First-principles data

Ru₅Ge (ruthenium germanide) (No. 10), +1% strain applied along the [010] axis by DFT-r2SCAN (remark: without LO-TO splitting) → highest zone-center phonon 244 cm⁻¹
In₂AlP₃ (indium aluminum phosphide) (No. 164), (0001) in-plane biaxial strain of -2% by DFT-PBEsol → volume 18.5 Å³ per atom
CaAgRhH₆ (calcium silver rhodium hydride) (No. 216), -0.75% strain applied along the [001] axis by DFT-PBEsol (remark: without LO-TO splitting) → highest zone-center phonon 1905 cm⁻¹
CdZnSr₂O₂S₂ (No. 8) by SevenNet-0 (machine-learned potential) → bulk modulus 58 GPa
intermetallic V₃Zn (No. 65) by DFT-r2SCAN → formation energy -0.04 eV per atom
intermetallic LaAgGa₂ (No. 166) by HSE03 → calculated band gap 0.00 eV
Ca3SSe2 (P-3m1), at 2 GPa by DFT (LDA) → calculated smallest direct gap 2.722 eV
Ca₃W₂N₆ (calcium tungsten nitride) (No. 139) by AM05 → density of states within about 0.4 eV of the Fermi level 0.094 states/eV per atom
SnZrSSe₃ (No. 156), at p = 0.5 GPa by HSE06+D3 → change in volume -2.384 %
LaAlPAs (P-4m2) by DFT (LDA) → density of states within about 0.2 eV of the Fermi level 0.107 states/eV per atom
TiMoSi4 (P4/mmm) by DFT-PBEsol → volume 13.5 Å³ per atom
Ba2AlTaO6 (Fm-3m) by DFT (LDA) → electron effective mass 0.78 electron masses